Calculated properties

With rev-vdW-DF2, we obtain for the band of the O-H stretch of hydrogen-bonded OH bonded to Si (2 modes per cell) at the reacting site after the step O-H* + MoO2Cl2 → O-MoO2Cl* + HCl on OH-modified Si(111) with one Si–OH bond at every surface Si atom (1.2 nm² supercell) (remark: an idealized termination; the product may have lower forms) an avg. bond length (stretching bonds) of 0.983 Å. With r²SCAN+rVV10, we obtain for the band of the Si-O stretch of OH bonded to Si (mixed with the bend of OH bonded to Si; motion of the slab's own bonds; 8 modes per cell) at the reacting site after the step O-MoOCl3* + H2O → O-MoOCl2(OH)* + HCl (earlier: MoOCl4 binds at O-H and loses Cl as HCl) on Q³ α-cristobalite SiO₂(101) surface (4.9 SiOH nm⁻²) (1.6 nm² supercell) (remark: the product may have lower forms) an avg. bond length (stretching bonds) of 1.631 Å, a Cartesian harmonic force constant k coupling the two atoms along their bond of 25.8 eV/Å² and a contribution of the assigned motion to the band of 55 %. Calculations on the band of the antisymmetric Mo-F stretch of F bonded to Hf and Mo (one mode per cell) at the reacting site after the step MoF6 → MoF5* + F* on bare monoclinic HfO2(-111) (1.3 nm² cell) with r²SCAN+rVV10 (remark: other bonds also changed, which the equation doesn't show; the product may have lower forms) yield an avg. bond length (stretching bonds) of 2.082 Å and a Cartesian harmonic force constant k coupling the two atoms along their bond of 5.5 eV/Å². Calculations on the band of the antisymmetric C-H stretch of CH2 bonded to two C (mixed with the antisymmetric C-H stretch of CH3 bonded to C; one mode per cell) at the reacting site after the step N-H* + Si(nPr)(OMe)3 → N-Si(nPr)(OMe)2* + MeOH on β-Si3N4(0001) with 6.0 NH2 and 6.0 NH per nm² (1.5 nm² cell) with DFT (PBEsol) (remark: the product may have lower forms) yield an avg. bond length (stretching bonds) of 1.106 Å. Calculations on the band of the O-C stretch of CH2 bonded to two Mo and O (one mode per cell) at the reacting site after the step OMe* → H2C=O* + H* (earlier: OMe is adsorbed alone) on Mo(110) with no preadsorbed species (1.1 nm² supercell) with rev-vdW-DF2 (remark: the product may have lower forms) yield an avg. bond length (stretching bonds) of 1.437 Å. With rev-vdW-DF2, we obtain for the band of the O-H stretch of hydrogen-bonded OH bonded to Ga and In (the lower in wavenumber of 2 such; one mode per cell) at the reacting site after the step O-H* + MoO2Cl2 → O-MoO2Cl* + HCl on a-InGaZnO₄ terminated by OH at an areal density of 6.9 nm⁻² (1.2 nm² supercell) (remark: one small patch, and a learned potential made the glass; the product may have lower forms) an avg. bond length (stretching bonds) of 1.001 Å. Calculations on the band of the C-C stretch of CH3 bonded to C (mixed with the bend of OH bonded to two Al; twist of CH2 bonded to C and Ru; the higher in wavenumber of 2 such; one mode per cell) at the reacting site after the step Ru(dmbd)(CO)3 → Ru(dmbd)(CO)2* + CO (dmbd = 2,3-dimethylbutadiene) on surface-hydroxylated α-Al₂O₃(0001) with bridge-bonded OH at an areal density of 15.3 nm⁻² (1.4 nm² supercell) with rev-vdW-DF2 (remark: the product may have lower forms) yield an avg. bond length (stretching bonds) of 1.504 Å. Calculations on the band of the Ge-Si stretch of SiH2 bonded to C and Ge (one mode per cell) at the reacting site after the step SiH3CH3(g) → SiH2CH3* + H* (at the two atoms of one dimer (bare Ge and bare Ge)) on bare Ge(001) slab with the (2×1) reconstruction (2.6 nm² supercell) with rev-vdW-DF2 (remark: the product may have lower forms) yield an avg. bond length (stretching bonds) of 2.394 Å. With DFT (PBEsol), we obtain for the band of the antisymmetric Ru-O stretch of O bonded to four Ru (the higher in wavenumber of 2 such; one mode per cell) at the reacting site after the step RuCp2 → Ru(C5H5)* + C5H5* on Ru(0001)-(2×2)-O (hcp hollow, 1/4 ML) (1.0 nm² supercell) (remark: the product may have lower forms) an avg. bond length (stretching bonds) of 2.018 Å. With DFT (PBEsol), we obtain for the band of the Zn-C stretch of CH2 bonded to C and Zn (one mode per cell) at the reacting site after the step ZnEt2 → ZnEt* + Et* on Ir(111) with no preadsorbed species (1.0 nm² supercell) (remark: the product may have lower forms) an avg. bond length (stretching bonds) of 1.950 Å.